{"compound": "AuAsO₃", "space_group": "C2/m, #12", "system": "(100)-oriented surface, 9.7-Å-thick slab", "method": "HLE17", "electron affinity (EA) [eV]": 7.3}
{"compound": "SrAgBiSe₃", "space_group": "P2₁/m, #11", "system": "(010)-oriented surface, 8.4-Å-thick slab", "method": "rev-vdW-DF2", "electron affinity (EA) [eV]": 4.1}
{"compound": "MgSnSi₂O₆", "space_group": "R3, #146", "system": "isolated sheet, 3-layer slab", "method": "r2SCAN+rVV10", "remark": "doubtful", "electron affinity (EA) [eV]": 0.8}
{"compound": "SrBeAsH", "space_group": "P3m1, #156", "system": "(112̄0)-oriented surface, 7.9-Å-thick slab", "method": "r2SCAN+D3(BJ)", "electron affinity (EA) [eV]": 2.7}
{"compound": "SiN2", "space_group": "Pa-3", "system": "(001) surface, 6.7 Å film", "method": "HSE06", "electron affinity (EA) [eV]": 1.9}
{"compound": "ScTlGeBr₆", "space_group": "P312, #149", "system": "(112̄0)-oriented surface, 3.5-Å-thick slab", "method": "r²SCAN", "electron affinity (EA) [eV]": 3.9}
{"compound": "LuScS₂Br₂", "system": "neutral lutetium on the scandium site (LuSc) in a sheet, supercell of 36 atoms", "method": "GGA-PBEsol", "electron affinity (EA) [eV]": 4.5}
{"compound": "KBH₄ (potassium tetrahydroborate)", "space_group": "P4₂/nmc, #137", "system": "(100)-oriented surface, 4.6-Å-thick slab", "method": "LAK", "electron affinity (EA) [eV]": 0.9}